An aluminum monovacancy next to a hydrogen interstitial in theta-Al2O3 (q = -1, S = 1/2, 4-fold coordinated Al site with a mean O–Al distance of 1.77 Å, approximate Cs symmetry) was studied in PBEsol on HSE06 geometries, where its sum of Al atomic spin populations equals -0.01 electrons, its sum of H atomic spin populations equals 0.00 electrons and its sum of O atomic spin populations equals 1.01 electrons.
Within r²SCAN with half a core hole, an O atom (of a hydroxyl; neighbours Ga at 1.98 Å (which has 4 O), Zn at 2.25 Å (5 O), In at 2.29 Å (6 O); H at 0.975 Å; 0.97 Å from the defect) at interstitial H (charge +1; as a hydroxyl; nearest metals Ga at 2.4 Å, Zn at 2.6 Å, Zn at 2.7 Å, In at 2.7 Å and Ga at 3.0 Å) in amorphous indium gallium zinc oxide with an atomic ratio of In:Ga:Zn = 2:1:3 (remark: such values missed their lab check; a learned potential made the glass) is found to have a chemical shift of the O K absorption edge onset vs. the same atom with the defect absent of 1.81 eV and an E_centroid(with defect) − E_centroid(without defect) for the same atom's O K-edge absorption of 0.97 eV.